Simulation summary

At the rSCAN level, CuSiSb2 [P4/mmm] (at 4 GPa) shows a computed energy band gap of 0.00 eV. At the revPBE level, GeSi5 [Imm2] (+3% uniaxial strain along [001]) shows a computed energy band gap of 0.47 eV. At the DFT (LDA) level, an atomically thin sheet of W2S3Se shows a computed energy band gap of 1.82 eV. According to DFT (r2SCAN), Al2Pt [P4/mmm] has a computed energy band gap of 0.00 eV. In experiments on Al2Pt (Fm-3m), the band gap is 0 eV (a metal, no gap). At the DFT (LDA) level, L21 Cu2NiSn shows a computed energy band gap of 0.00 eV. At the DFT (r2SCAN) level, MoSeTe [P-6m2] shows a computed energy band gap of 0.69 eV. At the PBE0@PBE level, SrMgS2 [P4/mmm] (on the lattice of SrMgSe2) shows a computed energy band gap of 2.74 eV. According to hybrid DFT (HSE06), zinc-blende GaN [F-43m] (+2.4% uniaxial strain along [001], other dimensions held) has a computed energy band gap of 2.57 eV. When unstrained GaN (β, F-43m) is measured, the band gap is 3.23 eV (300 K, direct). At the DFT (r2SCAN) level, K2NiF4-type K2CoF4 [I4/mmm] shows a computed energy band gap of 0.00 eV. According to DFT (PBE), LuYSc2O6 [P4/mmm] (on the lattice of LuYAl2O6) (remark: doubtful) has a computed energy band gap of 2.29 eV. At the HSE06@PBE level, NaMgHCl2 [P2/m] shows a computed energy band gap of 5.40 eV. According to DFT (LDA), Ga6AsN5 [P31m] (+0.8% biaxial strain in the (0001) plane) has a computed energy band gap of 0.81 eV. At the hybrid DFT (HSE06) level, an atomically thin sheet of InSbSeTe2 (on the lattice of BiSbSeTe2) shows a computed energy band gap of 1.05 eV. According to HSE06@PBE, an atomically thin sheet of MoS2 has a computed energy band gap of 2.34 eV. At the MS2 level, VReSTe3 [P3m1] (at 4 GPa) shows a computed energy band gap of 0.00 eV. At the DFT (PBEsol) level, CsRbPtI6 [F-43m] shows a computed energy band gap of 0.30 eV. According to DFT (PBEsol), NaCsGeCl6 [F-43m] has a computed energy band gap of 1.46 eV. According to r2SCAN+rVV10, an atomically thin sheet of GeSc2Se4 (-1.5% biaxial strain in its plane) has a computed energy band gap of 0.37 eV. At the DFT (PBE) level, NaTl-type LiIn (on the lattice of LiCd) shows a computed energy band gap of 0.00 eV. At the rev-vdW-DF2 level, Zr3Ti2N5 [C2/m] (-1.5% biaxial strain in the (100) plane) shows a computed energy band gap of 0.00 eV. At the RPBE level, Ti3CrMo2N6 [P-6] (-0.75% biaxial strain in the (0001) plane) shows a computed energy band gap of 0.00 eV. According to HSE06@PBE, GaAlN2 [P3m1] (+2% uniaxial strain along [0001]) has a computed energy band gap of 3.86 eV. According to DFT (r2SCAN), an atomically thin sheet of BiSbSe2Te (-1% biaxial strain in its plane) has a computed energy band gap of 1.17 eV. At the DFT (PBEsol) level, GeSi2N4 [Pm] (+3% biaxial strain in the (001) plane, other dimensions held) shows a computed energy band gap of 2.78 eV.